mBJ gives Pb2SnGeF8 (space group P4mm) a calculated band gap Eg of 4.3 eV.
PW91 gives PbSnSr₂O₆ (space group P4/mmm) a calculated band gap Eg of 0.0 eV.
DFT (PBEsol) gives spinel In₂MgO₄ (space group Fd3̄m) a calculated band gap Eg of 1.9 eV.
GW (G₀W₀@PBE) gives PbF2 (space group Fm-3m) a calculated band gap Eg of 6.2 eV. In the lab, it shows a band gap of 5.0 eV (cubic).